ScSiGeNbO8 [I-4m2] was studied in mBJ (remark: doubtful), where its electron effective mass equals 3.97 m0.

rhombohedral scandium indium oxide ScInO3 [R3c] was studied in PBEsol, where its electron effective mass equals 0.39 m0.

rhombohedral Nb2BiTaLi4O12 [R3] was studied in revPBE, where its electron effective mass equals 2.63 m0.

Within PBEsol, orthorhombic aluminum niobium oxide AlNbO4 [Cmc2_1] is found to have an electron effective mass of 2.17 m0.

KYCdAs2 [Cmc21] was studied in PBEsol, where its electron effective mass equals 0.34 m0.

Within LDA, rhombohedral indium aluminum sulfide InAlS3 [R3c] is found to have an electron effective mass of 0.12 m0.

Within PBEsol, monoclinic gallium aluminum sulfide GaAlS3 [C2/m] is found to have an electron effective mass of 0.60 m0.

orthorhombic aluminum zirconium oxide Al2ZrO5 [Cmcm] was studied in PBE (remark: doubtful), where its electron effective mass equals 1.56 m0.

orthorhombic ordered W0.5Mo0.5O3 [Pmn2_1] was studied in PBE, where its electron effective mass equals 0.76 m0.

orthorhombic ordered InCl0.5Br0.5 [Amm2] was studied in GLLB-SC, where its electron effective mass equals 0.28 m0.

rhombohedral indium aluminum oxide InAlO3 [R32] was studied in PBEsol, where its electron effective mass equals 0.26 m0.

Mg2PCl [P-6m2] was studied in PBEsol, where its electron effective mass equals 0.28 m0.

Within PBE, orthorhombic ordered Ba0.5Sr0.5Hf0.5Ti0.5O3 [Pmmm] is found to have an electron effective mass of 0.67 m0.

monoclinic Sn3ZrSi4S2O14 [Pm] was studied in LDA, where its electron effective mass equals 0.37 m0.

monoclinic ordered ZnSn0.5Si0.5N2 [Pc] was studied in PBE, where its electron effective mass equals 0.19 m0.

Within LDA, monoclinic AsPNb2O8 [Pc] (remark: doubtful) is found to have an electron effective mass of 0.84 m0.